Simulation summary

HSE06 on r²SCAN geometries gives an O atom (neighbours Ga at 1.91 Å (which has 5 O), In at 2.06 Å (5 O), In at 2.12 Å (3 O); 3.34 Å from the defect) at an O vacancy holding one H (charge 0; as H on metal; the missing O was bonded to 2 In and 1 Zn; nearest metals In at 1.9 Å, In at 2.2 Å, Zn at 2.4 Å, Ga at 3.4 Å and Ga at 3.6 Å) in amorphous InGaZnO4 (a-InGaZnO4) (remark: a learned potential made the glass; it may ionize in a larger cell; this form is never the stable one in HSE06) an integrated s spin density within the atom's PAW sphere of 0.010 electrons and a p-orbital spin population in the atom's PAW sphere of 0.039 electrons.